Computed values

When Nb2Cr3Mo (space group R-3m) (+1% biaxial strain in the (0001) plane, other dimensions held) is calculated with PBEsol, the min. optical phonon freq. at Γ (imag. as negative) is 154.2 1/cm. We ran HSE06 on TiCoGe (space group P63/mmc) (on the lattice of MnCoGe) (remark: doubtful) and found that its min. optical phonon freq. at Γ (imag. as negative) is -138.3 1/cm. We ran SevenNet-0 (machine-learned potential) on CrB-type niobium monoboride (space group Cmcm) (+0.8% biaxial strain in the (001) plane) and found that its min. optical phonon freq. at Γ (imag. as negative) is 122.2 1/cm. We ran PBEsol on InSnSb (space group P6_3mc) (-2.4% uniaxial strain along [0001]) and found that its min. optical phonon freq. at Γ (imag. as negative) is 51.07 1/cm.